{"formula": "zincblende GeSi", "case": "Mn replacing Ge, ordered structure, neutral charge state, 3 unpaired electrons", "xc": "HSE06 (partly with r²SCAN force constants) + T-matrix and Boltzmann transport", "remark": "the same calculation in r2SCAN missed its lab check; leaves out scattering by the defect's spin or reorientation; rough, as its electronic state depends on the k-points; the real, disordered material conducts heat much less well", "defect concentration at which κ_latt(300 K) is 10% below its defect-free value [per cm³]": 6.1e+17, "defect concentration at which κ_latt(300 K) is 50% below its defect-free value [per cm³]": 1.5e+19}
{"formula": "HfO2:Ba (Pca2₁, 3.12% cation-site substitution, 1.56% of O sites vacant for charge balance)", "case": "(111) film, +1% biaxial strain, one Hf31BaO63 SQS", "xc": "r²SCAN+rVV10", "mean Born effective charge on Ba atoms [e]": 2.85, "mean Born effective charge on Hf atoms [e]": 5.18, "mean Born effective charge on O atoms [e]": -2.59}
{"formula": "Ru(0001)-p(2×2)-O (θ = 1/4, hcp sites)", "case": "surface Ru atom (bonded to 9 Ru, and to Cl of the adsorbate; 1.2 Å below the adsorbate-free surface's top heavy atom; one of 3 alike) beside reacted SiHCl3 (split into Cl2Si (on O and Ru), H (on Ru) and Cl (on Ru)), coverage = 0.99/nm2", "xc": "r²SCAN+rVV10", "remark": "other products may be lower", "smallest bond length d(Ru–Ru) [Å]": 2.57, "maximum bond distance r_max(Ru–Ru) [Å]": 2.74, "Ru–Cl bond length to the adsorbate [Å]": 2.47}
{"formula": "3R-InSe", "case": "B replacing Se, 3a site, CN = 3 (In), d_avg = 2.65 Å", "xc": "r²SCAN+rVV10 with HSE06 band edges", "remark": "such peaks were too low in GaN", "emission maximum assuming radiative electron capture by a center of charge 0 [eV]": 0.50}